Computed values

Compound & System & Method & Remark & Result \\
\hline
a-In–Ga–Zn–O with cation ratio In:Ga:Zn = 1:2:1 & O atom (bonded to 3 In and 1 Zn; 3.42 Å from the defect) at an O vacancy (charge 0; the missing O was bonded to 1 In and 2 Zn; nearest metals Zn at 1.6 Å, In at 1.6 Å, Zn at 1.9 Å, Ga at 3.4 Å and Ga at 3.6 Å) & r2SCAN meta-GGA & not checked against measurements; a learned potential made the glass; with the core hole its sign may differ & initial-state O 1s core-level binding energy shift relative to the O average in the defect-free film -0.02 eV; initial-state chemical shift of the O 1s XPS binding energy from the same atom's defect-free value -0.31 eV \\
amorphous indium-gallium oxide (1:2 In:Ga) & O atom (bonded to 1 In and 2 Ga; to 1 In and 3 Ga without the defect; 2.88 Å from the defect) at interstitial H (charge -1; as a hydroxyl; nearest metals Ga at 2.3 Å, In at 2.5 Å, In at 2.5 Å, In at 2.8 Å and Ga at 3.1 Å) & r2SCAN meta-GGA & not checked against measurements; a learned potential made the glass; metals trap two of the electrons, and in HSE06 such forms are almost never as stable as charge +1; includes a lasting rearrangement of the glass; without the cell's charged background, about 0.2 eV higher per unit of positive charge; with the core hole its sign may differ & initial-state O 1s core-level binding energy shift relative to the O average in the defect-free film -0.11 eV; initial-state chemical shift of the O 1s XPS binding energy from the same atom's defect-free value -0.22 eV \\
a-In–Ga–Zn–O with cation ratio In:Ga:Zn = 3:1:1 & O atom (bonded to 2 In and 1 Ga; 3.71 Å from the defect) at an O vacancy (charge 0; the missing O was bonded to 2 In and 1 Ga; nearest metals In at 1.6 Å, Ga at 1.7 Å, In at 2.2 Å, In at 3.1 Å and Zn at 3.5 Å) & r2SCAN meta-GGA & not checked against measurements; a learned potential made the glass; with the core hole its sign may differ & initial-state O 1s core-level binding energy shift relative to the O average in the defect-free film 0.21 eV; initial-state chemical shift of the O 1s XPS binding energy from the same atom's defect-free value 0.06 eV \\
amorphous gallium-zinc oxide (1:1 Ga:Zn) & O atom (bonded to 1 Ga and 2 Zn; 3.22 Å from the defect) at an O vacancy (charge +2; the missing O was bonded to 2 Ga and 1 Zn; nearest metals Ga at 1.8 Å, Zn at 2.5 Å, Ga at 2.6 Å, Ga at 2.7 Å and Ga at 3.4 Å) & r2SCAN meta-GGA & not checked against measurements; a learned potential made the glass; includes a lasting rearrangement of the glass; without the cell's charged background, about 0.2 eV higher per unit of positive charge; with the core hole its sign may differ & initial-state O 1s core-level binding energy shift relative to the O average in the defect-free film 0.14 eV; initial-state chemical shift of the O 1s XPS binding energy from the same atom's defect-free value 0.16 eV \\
a-In–Ga–Zn–O with cation ratio In:Ga:Zn = 4:1:1 & O atom (bonded to 3 In and 1 Zn; 2.88 Å from the defect) at interstitial H (charge +1; as a hydroxyl; nearest metals Zn at 2.5 Å, In at 2.6 Å, In at 2.6 Å, In at 3.3 Å and Zn at 3.4 Å) & r2SCAN meta-GGA & not checked against measurements; a learned potential made the glass; without the cell's charged background, about 0.2 eV higher per unit of positive charge; with the core hole its sign may differ & initial-state O 1s core-level binding energy shift relative to the O average in the defect-free film -0.42 eV; initial-state chemical shift of the O 1s XPS binding energy from the same atom's defect-free value 0.20 eV \\
amorphous InGaZnO$_{4}$ quenched at 3 K/ps & O atom (bonded to 3 In and 1 Zn; 2.76 Å from the defect) at an O vacancy with one H 2.2 Å away (charge -1; as H on metal; the missing O was bonded to 2 Ga and 1 Zn; the metals nearest to the vacant site are Ga at 1.6 Å, Ga at 1.6 Å, Zn at 2.1 Å, Ga at 3.2 Å and Zn at 3.4 Å) & r2SCAN meta-GGA & not checked against measurements; a learned potential made the glass; metals trap two of the electrons, and in HSE06 such forms are almost never as stable as charge +1; without the cell's charged background, about 0.2 eV higher per unit of positive charge; with the core hole its sign may differ & initial-state O 1s core-level binding energy shift relative to the O average in the defect-free film -0.03 eV; initial-state chemical shift of the O 1s XPS binding energy from the same atom's defect-free value -0.16 eV \\
amorphous gallium-zinc oxide (1:5 Ga:Zn) & O atom (bonded to 4 Zn; 2.86 Å from the defect) at an O vacancy with one H 2.6 Å away (charge -1; as H on metal; the missing O was bonded to 1 Ga and 2 Zn; the metals nearest to the vacant site are Zn at 1.4 Å, Zn at 1.5 Å, Zn at 1.8 Å, Ga at 2.5 Å and Zn at 2.9 Å) & r2SCAN meta-GGA & not checked against measurements; a learned potential made the glass; it may ionize in a larger cell; metals trap two of the electrons, and in HSE06 such forms are almost never as stable as charge +1; without the cell's charged background, about 0.2 eV higher per unit of positive charge; with the core hole its sign may differ & initial-state O 1s core-level binding energy shift relative to the O average in the defect-free film 0.02 eV; initial-state chemical shift of the O 1s XPS binding energy from the same atom's defect-free value 0.09 eV \\
amorphous indium-gallium oxide (1:1 In:Ga) & O atom (bonded to 2 In and 2 Ga; 2.65 Å from the defect) at an O vacancy holding one H (charge -1; as H on metal; the missing O was bonded to 1 In and 2 Ga; nearest metals Ga at 2.0 Å, Ga at 2.2 Å, In at 2.3 Å, In at 2.8 Å and In at 3.5 Å) & r2SCAN meta-GGA & not checked against measurements; a learned potential made the glass; metals trap two of the electrons, and in HSE06 such forms are almost never as stable as charge +1; includes a lasting rearrangement of the glass; without the cell's charged background, about 0.2 eV higher per unit of positive charge; with the core hole its sign may differ & initial-state O 1s core-level binding energy shift relative to the O average in the defect-free film -0.01 eV; initial-state chemical shift of the O 1s XPS binding energy from the same atom's defect-free value 0.09 eV \\
amorphous indium-zinc oxide (5:1 In:Zn) & O atom (bonded to 4 In and 1 Zn; 3.06 Å from the defect) at interstitial H (charge +1; as a hydroxyl; nearest metals Zn at 2.4 Å, In at 2.6 Å, Zn at 2.7 Å, In at 2.7 Å and In at 2.8 Å) & r2SCAN meta-GGA & not checked against measurements; a learned potential made the glass; without the cell's charged background, about 0.2 eV higher per unit of positive charge; with the core hole its sign may differ & initial-state O 1s core-level binding energy shift relative to the O average in the defect-free film 0.34 eV; initial-state chemical shift of the O 1s XPS binding energy from the same atom's defect-free value 0.15 eV \\
amorphous In-Ga-Zn oxide (In:Ga:Zn = 1:4:1) & O atom (bonded to 3 Ga; 3.70 Å from the defect) at interstitial H (charge -1; as a hydroxyl; nearest metals Ga at 2.5 Å, Ga at 2.7 Å, In at 2.7 Å, In at 2.7 Å and Zn at 2.8 Å) & r2SCAN meta-GGA & not checked against measurements; a learned potential made the glass; metals trap two of the electrons, and in HSE06 such forms are almost never as stable as charge +1; includes a lasting rearrangement of the glass; without the cell's charged background, about 0.2 eV higher per unit of positive charge; with the core hole its sign may differ & initial-state O 1s core-level binding energy shift relative to the O average in the defect-free film 0.15 eV; initial-state chemical shift of the O 1s XPS binding energy from the same atom's defect-free value 0.09 eV \\
amorphous In-Ga oxide (In:Ga = 3:1) & O atom (bonded to 4 In; 3.82 Å from the defect) at interstitial H (charge -1; as a hydroxyl; nearest metals In at 2.5 Å, In at 2.5 Å, In at 2.6 Å, In at 2.8 Å and In at 3.2 Å) & r2SCAN meta-GGA & not checked against measurements; a learned potential made the glass; metals trap two of the electrons, and in HSE06 such forms are almost never as stable as charge +1; includes a lasting rearrangement of the glass; without the cell's charged background, about 0.2 eV higher per unit of positive charge; with the core hole its sign may differ & initial-state O 1s core-level binding energy shift relative to the O average in the defect-free film -0.20 eV; initial-state chemical shift of the O 1s XPS binding energy from the same atom's defect-free value -0.20 eV \\
In$_{2}$O$_{3}$ in the amorphous phase & O atom (bonded to 3 In; 2.52 Å from the defect) at an O vacancy with one H 2.1 Å away (charge -1; as H on metal; the missing O was bonded to 3 In; the metals nearest to the vacant site are In at 1.6 Å, In at 1.8 Å, In at 2.1 Å, In at 3.6 Å and In at 3.8 Å) & r2SCAN meta-GGA & not checked against measurements; a learned potential made the glass; it may ionize in a larger cell; metals trap two of the electrons, and in HSE06 such forms are almost never as stable as charge +1; without the cell's charged background, about 0.2 eV higher per unit of positive charge; with the core hole its sign may differ & initial-state O 1s core-level binding energy shift relative to the O average in the defect-free film 0.11 eV; initial-state chemical shift of the O 1s XPS binding energy from the same atom's defect-free value -0.02 eV \\
amorphous indium-zinc oxide (1:3 In:Zn) & O atom (neighbours Zn at 1.90 Å (which has 4 O), Zn at 1.98 Å (4 O), Zn at 2.04 Å (4 O), Zn at 2.05 Å (5 O)), defect-free quenched configuration #5 & r2SCAN meta-GGA & not checked against measurements; a learned potential made the glass & initial-state O 1s core-level binding energy shift relative to the O average in the defect-free film -0.28 eV \\
amorphous In-Ga-Zn oxide (In:Ga:Zn = 1:3:6) & O atom (bonded to 1 In, 1 Ga and 2 Zn; 2.40 Å from the defect) at interstitial H (charge -1; as a hydroxyl; nearest metals Zn at 2.4 Å, In at 2.6 Å, Ga at 2.6 Å, Ga at 2.6 Å and Zn at 2.7 Å) & r2SCAN meta-GGA & not checked against measurements; a learned potential made the glass; metals trap two of the electrons, and in HSE06 such forms are almost never as stable as charge +1; without the cell's charged background, about 0.2 eV higher per unit of positive charge; with the core hole its sign may differ & initial-state O 1s core-level binding energy shift relative to the O average in the defect-free film 0.04 eV; initial-state chemical shift of the O 1s XPS binding energy from the same atom's defect-free value -0.37 eV \\
amorphous indium-gallium oxide (2:1 In:Ga) & O atom (bonded to 3 In; 3.51 Å from the defect) at an O vacancy (charge +2; the missing O was bonded to 2 In and 1 Ga; nearest metals Ga at 2.1 Å, In at 2.3 Å, In at 2.4 Å, In at 3.4 Å and In at 3.6 Å) & r2SCAN meta-GGA & not checked against measurements; a learned potential made the glass; without the cell's charged background, about 0.2 eV higher per unit of positive charge; with the core hole its sign may differ & initial-state O 1s core-level binding energy shift relative to the O average in the defect-free film -0.18 eV; initial-state chemical shift of the O 1s XPS binding energy from the same atom's defect-free value 0.15 eV \\
amorphous indium-zinc oxide (1:5 In:Zn) & O atom (bonded to 1 In and 3 Zn; 3.43 Å from the defect) at interstitial H (charge +1; as a hydroxyl; nearest metals Zn at 2.3 Å, Zn at 2.4 Å, Zn at 2.8 Å, Zn at 2.8 Å and Zn at 2.8 Å) & r2SCAN meta-GGA & not checked against measurements; a learned potential made the glass; without the cell's charged background, about 0.2 eV higher per unit of positive charge; with the core hole its sign may differ & initial-state O 1s core-level binding energy shift relative to the O average in the defect-free film 0.12 eV; initial-state chemical shift of the O 1s XPS binding energy from the same atom's defect-free value 0.03 eV \\
amorphous indium-gallium oxide (1:5 In:Ga) & O atom (bonded to 3 Ga; 3.44 Å from the defect) at an O vacancy holding one H (charge -1; as H on metal; the missing O was bonded to 1 In and 2 Ga; nearest metals Ga at 1.6 Å, Ga at 2.0 Å, In at 2.2 Å, Ga at 3.3 Å and Ga at 3.3 Å) & r2SCAN meta-GGA & not checked against measurements; a learned potential made the glass; metals trap two of the electrons, and in HSE06 such forms are almost never as stable as charge +1; without the cell's charged background, about 0.2 eV higher per unit of positive charge; with the core hole its sign may differ & initial-state O 1s core-level binding energy shift relative to the O average in the defect-free film 0.24 eV; initial-state chemical shift of the O 1s XPS binding energy from the same atom's defect-free value 0.00 eV \\
a-In–Ga–Zn–O with cation ratio In:Ga:Zn = 2:1:2 & O atom (bonded to 2 In, 1 Ga and 1 Zn; 2.96 Å from the defect) at an O vacancy (charge 0; the missing O was bonded to 2 Ga and 1 Zn; nearest metals Ga at 1.3 Å, Zn at 1.9 Å, Ga at 2.7 Å, Zn at 2.8 Å and In at 3.4 Å) & r2SCAN meta-GGA & not checked against measurements; a learned potential made the glass; includes a lasting rearrangement of the glass; with the core hole its sign may differ & initial-state O 1s core-level binding energy shift relative to the O average in the defect-free film -0.31 eV; initial-state chemical shift of the O 1s XPS binding energy from the same atom's defect-free value 0.11 eV \\
a-In–Ga–Zn–O with cation ratio In:Ga:Zn = 1:1:2 & O atom (bonded to 2 In and 2 Zn; 3.61 Å from the defect) at interstitial H (charge -1; as a hydroxyl; nearest metals Zn at 2.4 Å, Zn at 2.4 Å, Zn at 2.5 Å, Zn at 2.8 Å and In at 2.9 Å) & r2SCAN meta-GGA & not checked against measurements; a learned potential made the glass; it may ionize in a larger cell; metals trap two of the electrons, and in HSE06 such forms are almost never as stable as charge +1; includes a lasting rearrangement of the glass; without the cell's charged background, about 0.2 eV higher per unit of positive charge; with the core hole its sign may differ & initial-state O 1s core-level binding energy shift relative to the O average in the defect-free film 0.05 eV; initial-state chemical shift of the O 1s XPS binding energy from the same atom's defect-free value 0.14 eV \\
amorphous indium-zinc oxide (2:1 In:Zn) & O atom (bonded to 3 In and 1 Zn; 3.70 Å from the defect) at an O vacancy (charge +2; the missing O was bonded to 3 In and 1 Zn; nearest metals In at 2.0 Å, Zn at 2.4 Å, In at 2.5 Å, In at 2.6 Å and Zn at 3.2 Å) & r2SCAN meta-GGA & not checked against measurements; a learned potential made the glass; without the cell's charged background, about 0.2 eV higher per unit of positive charge; with the core hole its sign may differ & initial-state O 1s core-level binding energy shift relative to the O average in the defect-free film 0.08 eV; initial-state chemical shift of the O 1s XPS binding energy from the same atom's defect-free value -0.26 eV \\
a-In–Ga–Zn–O with cation ratio In:Ga:Zn = 2:3:1 & O atom (neighbours Zn at 1.93 Å (which has 4 O), Ga at 2.01 Å (5 O), Ga at 2.09 Å (5 O), In at 2.16 Å (5 O); 2.53 Å from the defect) at an O vacancy holding one H (charge +1; as H on metal; the missing O was bonded to 2 In, 1 Ga and 1 Zn; nearest metals Ga at 2.1 Å, In at 2.2 Å, Zn at 2.3 Å, In at 2.9 Å and Ga at 3.5 Å) & r2SCAN meta-GGA & not checked against measurements; a learned potential made the glass; without the cell's charged background, about 0.2 eV higher per unit of positive charge; with the core hole its sign may differ & initial-state O 1s core-level binding energy shift relative to the O average in the defect-free film 0.50 eV; initial-state chemical shift of the O 1s XPS binding energy from the same atom's defect-free value 0.49 eV \\
a-In–Ga–Zn–O with cation ratio In:Ga:Zn = 5:1:3 & O atom (bonded to 2 In and 2 Zn; 3.43 Å from the defect) at interstitial H (charge -1; as a hydroxyl; nearest metals Zn at 2.5 Å, Zn at 2.8 Å, In at 2.8 Å, In at 2.8 Å and Zn at 2.8 Å) & r2SCAN meta-GGA & not checked against measurements; a learned potential made the glass; it may ionize in a larger cell; metals trap two of the electrons, and in HSE06 such forms are almost never as stable as charge +1; includes a lasting rearrangement of the glass; without the cell's charged background, about 0.2 eV higher per unit of positive charge; with the core hole its sign may differ & initial-state O 1s core-level binding energy shift relative to the O average in the defect-free film 0.31 eV; initial-state chemical shift of the O 1s XPS binding energy from the same atom's defect-free value 0.05 eV \\
a-In–Ga–Zn–O with cation ratio In:Ga:Zn = 5:1:6 & O atom (bonded to 4 Zn; 3.23 Å from the defect) at an O vacancy (charge 0; the missing O was bonded to 2 In and 2 Zn; nearest metals In at 1.7 Å, Zn at 1.7 Å, In at 2.4 Å, Zn at 2.7 Å and Zn at 3.1 Å) & r2SCAN meta-GGA & not checked against measurements; a learned potential made the glass; with the core hole its sign may differ & initial-state O 1s core-level binding energy shift relative to the O average in the defect-free film 0.15 eV; initial-state chemical shift of the O 1s XPS binding energy from the same atom's defect-free value 0.20 eV \\
a-In–Ga–Zn–O with cation ratio In:Ga:Zn = 10:1:1 & O atom (bonded to 4 In; 2.94 Å from the defect) at an O vacancy with one H 3.1 Å away (charge -1; as H on metal; the missing O was bonded to 4 In; the metals nearest to the vacant site are In at 1.7 Å, In at 1.9 Å, In at 2.2 Å, In at 3.1 Å and In at 3.7 Å) & r2SCAN meta-GGA & not checked against measurements; a learned potential made the glass; it may ionize in a larger cell; metals trap two of the electrons, and in HSE06 such forms are almost never as stable as charge +1; without the cell's charged background, about 0.2 eV higher per unit of positive charge; with the core hole its sign may differ & initial-state O 1s core-level binding energy shift relative to the O average in the defect-free film 0.24 eV; initial-state chemical shift of the O 1s XPS binding energy from the same atom's defect-free value 0.08 eV \\
amorphous indium-zinc oxide (1:2 In:Zn) & O atom (bonded to 1 In and 3 Zn; 3.06 Å from the defect) at an O vacancy holding one H (charge -1; as H on metal; the missing O was bonded to 4 Zn; nearest metals Zn at 1.7 Å, Zn at 1.8 Å, Zn at 2.3 Å, Zn at 3.2 Å and Zn at 3.4 Å) & r2SCAN meta-GGA & not checked against measurements; a learned potential made the glass; it may ionize in a larger cell; metals trap two of the electrons, and in HSE06 such forms are almost never as stable as charge +1; includes a lasting rearrangement of the glass; without the cell's charged background, about 0.2 eV higher per unit of positive charge; with the core hole its sign may differ & initial-state O 1s core-level binding energy shift relative to the O average in the defect-free film -0.22 eV; initial-state chemical shift of the O 1s XPS binding energy from the same atom's defect-free value 0.17 eV \\
a-In–Ga–Zn–O with cation ratio In:Ga:Zn = 2:1:3 & O atom (bonded to 4 Zn; to 1 In and 3 Zn without the defect; 2.17 Å from the defect) at an O vacancy (charge +2; the missing O was bonded to 1 In and 3 Zn; nearest metals Zn at 1.9 Å, Zn at 2.1 Å, In at 2.5 Å, Zn at 2.6 Å and Zn at 3.1 Å) & r2SCAN meta-GGA & not checked against measurements; a learned potential made the glass; without the cell's charged background, about 0.2 eV higher per unit of positive charge; with the core hole its sign may differ & initial-state O 1s core-level binding energy shift relative to the O average in the defect-free film -0.61 eV; initial-state chemical shift of the O 1s XPS binding energy from the same atom's defect-free value 0.12 eV \\
amorphous In-Ga-Zn oxide (In:Ga:Zn = 3:2:1) & O atom (bonded to 3 In and 2 Zn; 2.32 Å from the defect) at an O vacancy (charge 0; the missing O was bonded to 2 In, 1 Ga and 1 Zn; nearest metals In at 1.7 Å, Ga at 1.8 Å, Zn at 2.2 Å, In at 2.4 Å and In at 3.4 Å) & r2SCAN meta-GGA & not checked against measurements; a learned potential made the glass; with the core hole its sign may differ & initial-state O 1s core-level binding energy shift relative to the O average in the defect-free film -0.02 eV; initial-state chemical shift of the O 1s XPS binding energy from the same atom's defect-free value 0.41 eV \\
amorphous gallium-zinc oxide (2:1 Ga:Zn) & O atom (bonded to 3 Ga and 1 Zn; 3.11 Å from the defect) at an O vacancy holding two H (charge +2; as one H on metal and a hydroxyl; the missing O was bonded to 2 Ga and 1 Zn; nearest metals Ga at 1.7 Å, Zn at 2.0 Å, Ga at 2.5 Å, Zn at 2.9 Å and Ga at 3.1 Å) & r2SCAN meta-GGA & not checked against measurements; a learned potential made the glass; includes a lasting rearrangement of the glass; without the cell's charged background, about 0.2 eV higher per unit of positive charge; with the core hole its sign may differ & initial-state O 1s core-level binding energy shift relative to the O average in the defect-free film -0.20 eV; initial-state chemical shift of the O 1s XPS binding energy from the same atom's defect-free value -0.12 eV \\
amorphous gallium-zinc oxide (5:1 Ga:Zn) & O atom (bonded to 2 Ga and 1 Zn; 3.66 Å from the defect) at an O vacancy holding one H (charge -1; as H on metal; the missing O was bonded to 2 Ga and 1 Zn; nearest metals Ga at 1.4 Å, Ga at 1.8 Å, Zn at 2.8 Å, Ga at 3.2 Å and Ga at 3.3 Å) & r2SCAN meta-GGA & not checked against measurements; a learned potential made the glass; metals trap two of the electrons; without the cell's charged background, about 0.2 eV higher per unit of positive charge; with the core hole its sign may differ & initial-state O 1s core-level binding energy shift relative to the O average in the defect-free film -0.39 eV; initial-state chemical shift of the O 1s XPS binding energy from the same atom's defect-free value -0.38 eV \\
amorphous Ga-Zn oxide (Ga:Zn = 1:2) & O atom (bonded to 1 Ga and 3 Zn; 3.27 Å from the defect) at an O vacancy holding two H (charge +2; as one H on metal and a hydroxyl; the missing O was bonded to 2 Ga and 1 Zn; nearest metals Ga at 1.9 Å, Ga at 1.9 Å, Ga at 2.9 Å, Zn at 3.0 Å and Zn at 3.3 Å) & r2SCAN meta-GGA & not checked against measurements; a learned potential made the glass; without the cell's charged background, about 0.2 eV higher per unit of positive charge; with the core hole its sign may differ & initial-state O 1s core-level binding energy shift relative to the O average in the defect-free film 0.04 eV; initial-state chemical shift of the O 1s XPS binding energy from the same atom's defect-free value -0.21 eV \\
amorphous indium-zinc oxide (1:1 In:Zn) & O atom (bonded to 3 In and 1 Zn; 2.81 Å from the defect) at an O vacancy holding one H (charge +1; as H on metal; the missing O was bonded to 1 In and 3 Zn; nearest metals In at 1.8 Å, Zn at 2.1 Å, Zn at 2.3 Å, Zn at 3.1 Å and Zn at 3.3 Å) & r2SCAN meta-GGA & not checked against measurements; a learned potential made the glass; includes a lasting rearrangement of the glass; without the cell's charged background, about 0.2 eV higher per unit of positive charge; with the core hole its sign may differ & initial-state O 1s core-level binding energy shift relative to the O average in the defect-free film 0.48 eV; initial-state chemical shift of the O 1s XPS binding energy from the same atom's defect-free value 0.03 eV \\
a-In–Ga–Zn–O with cation ratio In:Ga:Zn = 4:2:3 & O atom (neighbours Ga at 1.83 Å (which has 4 O), Zn at 2.00 Å (4 O), In at 2.11 Å (5 O); 2.72 Å from the defect) at an O vacancy (charge 0; the missing O was bonded to 2 In and 2 Zn; nearest metals Zn at 1.8 Å, In at 1.9 Å, Zn at 2.1 Å, In at 2.4 Å and Ga at 3.4 Å) & r2SCAN meta-GGA & not checked against measurements; a learned potential made the glass; with the core hole its sign may differ & initial-state O 1s core-level binding energy shift relative to the O average in the defect-free film -0.15 eV; initial-state chemical shift of the O 1s XPS binding energy from the same atom's defect-free value 0.52 eV \\